Calculated properties

Task: estimate the DFT-r2SCAN result for an O atom (bonded to 1 In and 2 Ga; 3.52 Å from the defect) at an O vacancy holding one H (charge +1; as H on metal; the missing O was bonded to 1 In and 2 Ga; nearest metals Ga at 2.0 Å, In at 2.1 Å, Ga at 2.2 Å, Ga at 3.1 Å and In at 3.6 Å) in amorphous In-Ga-Zn oxide (In:Ga:Zn = 1:4:1) (remark: such values missed their lab check; a learned potential made the glass).
Answer: oxygen-17 quadrupolar coupling C_Q 4.99 MHz and η (EFG) 0.41

Q: What does DFT-r2SCAN give for interstitial C in RuO2 in P42/mnm (under 1 bar each of CH4 and H2, if no compound forms) (remark: not checked against measurements; run without spin, though r2SCAN would give the crystal moments)?
A: The log₁₀ solubility of C (C/host atomic ratio) at 100 °C is -43.2, the log₁₀ solubility of C (C/host atomic ratio) at 400 °C is -21.8 and the log₁₀ solubility of C (C/host atomic ratio) at 800 °C is -11.6.

Task: estimate the HSE06-D3(BJ)//r2SCAN+rVV10 with a CCSD(T) cluster correction result for the etch step (*O)3SiF + Cl(g) → (*O)2SiClF + *O• (Cl• breaking the Si-O back bond, from the Si side) on amorphous SiO2 film surface carrying 4.1 fluorine atoms per nm² (one Si at the site coordinated before the step to F at 1.56 Å and O at 1.61, 1.62 and 1.63 Å, 1.45 nm² simulation cell) (remark: this method missed its lab check on barriers; one patch of a glass that a learned potential made; one site of one small amorphous model; semilocal DFT tends to lower or remove radicals' barriers; the surface is metastable, as it has a lower form).
Answer: E(TS) − E(adsorbed state) 1.60 eV, Ea,rev (from an intermediate) 0.57 eV and highest overall barrier between any state and a later state on the energy profile 1.60 eV

Task: estimate the DFT-HSE06 result for the Al–Si complex (Al_Y–Si_Y) in C-type Y2O3 (charge 0, spin 1/2, on the Y site with 6 O at a mean 2.28 Å and the Y site with 6 O at a mean 2.28 Å, about C1 symmetry, nucleus: Y with 6 O at 2.20 to 2.72 Å, with the most spin) (remark: hardly checked against measurements for such a metal; this charge is never the stable one; the orbital term is left out, and may be large; the isotropic part lacks core polarization).
Answer: ⁸⁹Y Fermi contact coupling a_iso -85.7 MHz and anisotropic ⁸⁹Y hyperfine parameter b (A∥ = a + 2b) -4.57 MHz

Q: What does LDA on r2SCAN+rVV10 geometries give for a free-standing HfO2 slab (parent phase: tetragonal P42/nmc, orientation: (110), cation layers: 2) (indexed with a = 3.6 Å, b = 3.6 Å, c = 5.2 Å, slab cell relaxed in plane, per-area values normalized to the as-cut area, no adsorbates) (remark: not checked against measurements; the film left that phase as it relaxed, and what it became depends on the search)?
A: The surface excess energy per unit area relative to the parent crystal, averaged over both sides is 0.950 J/m², the ΔE_tot w.r.t. the bulk P21/c phase is 885.3 meV per cation and the absolute difference in E_vac between the top and bottom surfaces is 0.00 eV.

Task: estimate the LAK on r2SCAN geometries result for a Zn atom (bonded to 4 O at 1.86 to 2.03 Å) in amorphous GaZnO_x (Ga/Zn = 1/2) (sample 4, generated by quenching, no defect introduced) (remark: such values missed their lab check; a learned potential made the glass; the sign means little, as η is near 1).
Answer: ⁶⁷Zn NMR quadrupolar coupling parameter C_Q 30.6 MHz

Q: What does DFT-r2SCAN give for an O atom (bonded to 3 In and 1 Zn; to 4 In and 1 Zn without the defect; 3.41 Å from the defect) at interstitial H (charge -1; as a hydroxyl; nearest metals In at 2.6 Å, In at 2.7 Å, In at 2.7 Å, In at 3.0 Å and In at 3.1 Å) in amorphous In-Zn oxide (In:Zn = 5:1) (remark: such values missed their lab check; a learned potential made the glass; it may ionize in a larger cell; metals trap two of the electrons, and in HSE06 such forms are almost never as stable as charge +1; includes a lasting rearrangement of the glass)?
A: The oxygen-17 quadrupolar coupling C_Q is 3.25 MHz and the η (EFG) is 0.31.

Task: estimate the r2SCAN+rVV10//rev-vdW-DF2 result for HCOO adsorbed on Ir(211) precovered with 1.6 (MeCp) per nm² (1.82 nm² cell) (remark: the same calculation in rev-vdW-DF2 missed its lab check on clean surfaces; the clean surface's cell may differ in width).
Answer: adsorption energy penalty vs. the clean surface (positive = weaker binding) -0.01 eV

Q: What does binary-encounter-Bethe (BEB) theory on G0W0 levels//ωB97X-D3(BJ) give for gaseous BF (name: boron monofluoride) (remark: not checked against measurements)?
A: The peak position of the electron-impact ionization cross section is 88 eV.

Q: What does DFT-r2SCAN give for an interstitial Ar atom (Ar_i) in N1 Zr1 in Fm-3m (minimum-energy Ar_N kick-out configuration, Ar adjacent to 4 N and 6 Zr, N host atoms displaced from lattice sites, Ar from Ar gas) (remark: not checked against measurements; the small cell strains the interstitial, raising its energy)?
A: The solution energy E_sol excluding zero-point energy is 12.60 eV and the E_sol (with ZPE) is 12.66 eV.

Task: estimate the DFT-r2SCAN result for Si on Al's site next to Zr on Al's site in α-Al2O3 in R-3c (charge 0).
Answer: q_Bader(O) averaged over 3 atoms 1.9 Å from the defect center -1.53 e, q_Bader(O) averaged over 3 atoms 2.5 Å from the defect center -1.68 e, q_Bader(Al) averaged over 2 atoms 2.9 Å from the defect center 2.51 e, q_Bader(O) averaged over 3 atoms 3.1 Å from the defect center -1.61 e and q_Bader(Al) averaged over 3 atoms 3.1 Å from the defect center 2.50 e

Task: estimate the HSE06//r2SCAN+rVV10 result for the removal of one surface atom as H2O(g) on initially clean anatase TiO2(001) after adsorption of 1.6 HCl/nm² (1.28 nm² surface cell) (remark: not checked against measurements; a rebuilt layer, which a real surface needn't reach; an upper bound; the starting surface has a lower form).
Answer: E_removal (easiest site found, any ligands from the surface) 2.01 eV

Task: estimate the HSE06 on r2SCAN geometries result for an O atom (bonded to 1 In, 1 Ga and 1 Zn; 2.24 Å from the defect) at an O vacancy (charge +2; the missing O was bonded to 1 In, 1 Ga and 1 Zn; nearest metals In at 2.1 Å, Ga at 2.4 Å, Zn at 2.7 Å, Ga at 3.6 Å and Ga at 3.7 Å) in amorphous InGaZnO4 (cooled at 3 K/ps) (remark: such values missed their lab check; a learned potential made the glass; includes a lasting rearrangement of the glass).
Answer: oxygen-17 quadrupolar coupling C_Q 5.53 MHz

Q: What does LAK on r2SCAN geometries give for GaN (P63mc) with Hf on 6.25% of the Ga sites (2.7×10²¹ cm⁻³) (periodic array of neutral dopants, at the undoped r2SCAN lattice, no spin-orbit coupling) (remark: not checked against measurements)?
A: The VBM shift upon doping, with host-core alignment is -0.119 eV, the unfolded weight at the valence band edge Ev is 82 %, the hafnium character of the valence band edge is 0.5 %, the shift of the conduction band minimum on doping, referenced to the host atomic cores is -0.074 eV, the band-unfolding weight of the CBM state is 97 % and the Hf character at the bottom of the conduction band is 1.3 %.

Q: What does DFT-PBEsol give for the band of the Si-Cl stretch of Cl bonded to Si (mixed with the symmetric Mo-Si stretch of Si bonded to Cl and three Mo; one mode per cell) at the reacting site before the step SiH2Cl* → SiH2* + Cl* (earlier: SiH2Cl2 dissociates at its bond to Cl) on Mo(110) with no preadsorbed species (cell area 1.1 nm²)?
A: The d_avg of the bonds involved in the stretching mode is 2.062 Å.

Task: estimate the DD-PBE0 on r2SCAN geometries result for an interstitial Y in 42% H a-SiC:H (in charge state +3, EF = (E_VBM + E_CBM)/2, averaged over the most favourable site per cell) (remark: not checked against measurements; the glass is a bond-switching model; the glass settled further in some cells).
Answer: solution energy referenced to the isolated Y atom -0.06 eV